{"compound": "Sc6Ru7Al16", "space_group": "Fm-3m, no. 225", "system": "(311) surface plane", "method": "r2SCAN+rVV10", "surface energy [J/m²]": 2.10}
{"compound": "SbTeSe3", "space_group": "P2_1/m, no. 11", "system": "(10-2) surface plane", "method": "r2SCAN+rVV10", "remark": "perhaps lowered by a distortion", "surface energy [J/m²]": 0.18}
{"compound": "CuHg2InS4", "space_group": "I-4, no. 82", "system": "(102) surface plane", "method": "r²SCAN", "surface energy [J/m²]": 0.40}
{"compound": "Ag2GaTe3", "space_group": "Cc", "system": "(110) surface", "method": "r2SCAN+rVV10", "surface energy [J/m²]": 0.39}
{"compound": "PbTi2O6", "space_group": "Pbcn, no. 60", "system": "(021) surface plane", "method": "r2SCAN+rVV10", "surface energy [J/m²]": 1.33}
{"compound": "Pt5PbSi", "space_group": "P4/mmm", "system": "(112) surface", "method": "r²SCAN", "surface energy [J/m²]": 1.44}
{"compound": "Ag2HgSnTe2S2", "space_group": "C2", "system": "(20-1) surface", "method": "r2SCAN+rVV10", "remark": "perhaps lowered by a distortion", "surface energy [J/m²]": 0.42}
{"compound": "chalcopyrite MgSnSb2", "system": "(112) surface plane", "method": "r²SCAN", "surface energy [J/m²]": 0.48}
{"compound": "U4Ni2C5", "space_group": "Pmmm, no. 47", "system": "(110) surface plane", "method": "r²SCAN", "surface energy [J/m²]": 1.51}
{"compound": "Ag2CdSnSe2S2", "space_group": "C2, no. 5", "system": "(100) surface plane", "method": "r²SCAN", "surface energy [J/m²]": 0.24}
{"compound": "Bi7Ge8TaTe20", "space_group": "Cm, no. 8", "system": "(010) surface plane", "method": "r2SCAN+rVV10", "surface energy [J/m²]": 0.48}
{"compound": "Au2SnTeS2", "space_group": "Imm2, no. 44", "system": "(110) surface plane", "method": "r2SCAN+rVV10", "surface energy [J/m²]": 0.27}
{"compound": "DyMg2Cu9", "space_group": "P6_3/mmc, no. 194", "system": "(0001) surface plane", "method": "r²SCAN", "surface energy [J/m²]": 1.43}
{"compound": "CaPtGe2", "space_group": "Immm, no. 71", "system": "(001) surface plane", "method": "r²SCAN", "surface energy [J/m²]": 0.92}
{"compound": "Fe13Co3", "space_group": "P4/mmm", "system": "(102) surface", "method": "r²SCAN", "surface energy [J/m²]": 2.70}
{"compound": "Ca4Ga2N", "space_group": "I4_1/amd, no. 141", "system": "(001) surface plane", "method": "r²SCAN", "surface energy [J/m²]": 0.82}
{"compound": "RbLiSe", "space_group": "P4/nmm, no. 129", "system": "(001) surface plane", "method": "r²SCAN", "surface energy [J/m²]": 0.14}
{"compound": "Hf2Co2Zn", "space_group": "P4/mbm, no. 127", "system": "(110) surface plane", "method": "r²SCAN", "surface energy [J/m²]": 1.97}
{"compound": "Ba2CuO2I", "space_group": "P21/m", "system": "(10-1) surface", "method": "r²SCAN", "surface energy [J/m²]": 0.35}
{"compound": "BaGaBi2", "space_group": "I4/mmm, no. 139", "system": "(112) surface plane", "method": "r2SCAN+rVV10", "surface energy [J/m²]": 0.52}
{"compound": "CaAl2Se4", "space_group": "Fddd", "system": "(113) surface", "method": "r²SCAN", "surface energy [J/m²]": 0.45}
{"compound": "hexagonal diamond Si", "space_group": "P63/mmc", "system": "(10-11) surface", "observed": "Si (Fd-3m): surface energy 1.24 J/m²", "method": "r²SCAN", "surface energy [J/m²]": 1.58}
{"compound": "HfSi2O6", "space_group": "C2/c", "system": "(11-2) surface", "method": "r²SCAN", "surface energy [J/m²]": 1.50}
{"compound": "Hf2Ti3Ge4", "space_group": "P2_1/c, no. 14", "system": "(11-1) surface plane", "method": "r²SCAN", "surface energy [J/m²]": 1.92}